Computed values

crystal, space group, case, functional, remark, result, expt.
tetragonal Ge₃Si₂, "I4₁/amd, tetragonal", "neutral Si_Ge defect (next to 4 Ge), 30-atom cell", r²SCAN, -, calculated widest gap in the density of states around E_F 0.609 eV; calculated HOMO-LUMO energy gap ΔE_HL 0.609 eV, "Si0.4Ge0.6 (alloy, amorphous): optical gap = 1.41 eV (film, hydrogenated alloy)"
MgLa2Y, C2/m, "(100) surface, 10.5 Å film", PBEsol, doubtful, density of states N(E) averaged over approximately E_F ± 0.2 eV 1.401 states/eV per atom, -